α-nickel molybdate, H_O (site 5 of 5), 1/16 substitution
functional: HISS
calculated widest band gap in the vicinity of the Fermi level: 3.588 eV
calculated ε(lowest unoccupied) − ε(highest occupied): 3.588 eV
total magnetic moment per cell: 7 Bohr magnetons
max. atomic spin moment m_s: 1.765 Bohr magnetons
lab value: undoped NiMoO4 (C2/m): band gap 2.0 eV

Sc2ZnO4 (space group R3m)
functional: LDA+U
calculated widest band gap in the vicinity of the Fermi level: 3.552 eV
calculated ε(lowest unoccupied) − ε(highest occupied): 3.552 eV

orthorhombic WMo3S4Se4 (space group Pmm2), Te_Se (next to 3 Mo), 1/8 substitution
functional: HSE06
calculated widest band gap in the vicinity of the Fermi level: 1.310 eV
calculated ε(lowest unoccupied) − ε(highest occupied): 1.310 eV

monoclinic HfSnS4 (space group C2/m), Bi_Sn, 1/6 substitution
functional: HSE06+D3(BJ)
calculated widest band gap in the vicinity of the Fermi level: 1.286 eV
calculated ε(lowest unoccupied) − ε(highest occupied): 0.000 eV